Computed values

SiHOCH(CH3)2(ads) → CH3CH(CH3)O(ads) + SiH(ads) on C54-phase TiSi2(111) with Si termination by harmonic transition-state theory on r2SCAN+rVV10//rev-vdW-DF2 (remark: the same calculation in rev-vdW-DF2 missed its lab check on barriers) -> decadic logarithm of the forward rate coefficient in s⁻¹ at 200 °C 4.5, decadic logarithm of the forward rate coefficient in s⁻¹ at 300 °C 5.8, decadic logarithm of the forward rate coefficient in s⁻¹ at 400 °C 6.7, log10 of the backward rate constant in site⁻¹ s⁻¹ at 300 °C and unit coverages 7.8
chain-C6 adsorbed on Rh(211), chain-C6: a chain of bare carbon atoms by r2SCAN+rVV10//rev-vdW-DF2 (remark: the same calculation in rev-vdW-DF2 missed its lab check; the slab's lower magnetic state isn't used) -> energy of formation from CH4(g) and H2(g) 9.45 eV
cubic diamond (C), V_C–O_C pair, charge +2, atom: C with 3 C at 1.52 to 1.53 Å and 1 O at 1.56 Å, 1.6 Å from the defect by HSE06 ΔSCF on r2SCAN geometries (remark: such values missed their lab check) -> C 1s core-level shift (CLS) referenced to the ideal bulk crystal 3.45 eV
one Zn atom on free-standing monolayer 1H-WSe2 with one W vacancy by r2SCAN+rVV10 (remark: not checked against measurements; the atom falls into the opening, which then holds it; leaving the opening costs more) -> energy barrier for penetration through the sheet from above, measured from the landing site 0.00 eV, through-sheet diffusion barrier from below, starting at the landing site 0.00 eV